Calculated properties

BeFH in Pmna by HSE06 -> calculated band gap 6.99 eV
Be3Ge4Sc4 in P-6m2 by r²SCAN -> formation energy -0.63 eV/atom
cesium vanadium trichloride (CsVCl3) in P63/mmc by r²SCAN -> net magnetic moment 0.00 μB/atom
AuNa2RbSi4 in Pmmn by r²SCAN+rVV10 -> formation energy -0.14 eV/atom
Ir2Pa in Fd-3m by r²SCAN -> formation energy -0.83 eV/atom
Li3RuCu3 in P-3 by r²SCAN -> calculated band gap 0.00 eV
trisodium borate (Na3BO3) in P63/m by PBE -> shear modulus 24.1 GPa, Young's modulus 61 GPa
F11Fe6O in Amm2 by r²SCAN+U -> density 4.31 g/cm³, energy above competing phases 16 meV/atom